r²SCAN predicts that the (100) Rh<sub>2</sub>YGe<sub>2</sub> surface (I4/mmm, No. 139) (t<sub>film</sub> = 4.1 Å) has an average nearest-neighbor distance of 2.467 Å, a z<sub>max</sub> − z<sub>min</sub> of the slab's atomic positions of 2.768 Å and a shortest interatomic distance of 2.385 Å.

GGA-PBEsol gives the (11-20) Al<sub>2</sub>CuNiPt surface (P3m1, No. 156) (t<sub>film</sub> = 6.1 Å) an average nearest-neighbor distance of 2.431 Å, a z<sub>max</sub> − z<sub>min</sub> of the slab's atomic positions of 4.120 Å and a shortest interatomic distance of 2.344 Å.

GGA-PBEsol gives the (11-20) surface of Nb2CN (P3m1) (6.5 Å film) an average nearest-neighbor distance of 1.978 Å, a z<sub>max</sub> − z<sub>min</sub> of the slab's atomic positions of 4.946 Å and a shortest interatomic distance of 1.942 Å.

GGA-PBE predicts that a thin film exposing the (010) face of InScYN<sub>3</sub> (roughly 7 angstroms thick, using the ordered phase's crystallographic axes, outermost yttrium atoms replaced by gallium) has an average nearest-neighbor distance of 2.215 Å, a separation of the outermost nuclei along the surface normal of 4.665 Å and a substituent–host NN distance in the slab of 2.106 Å.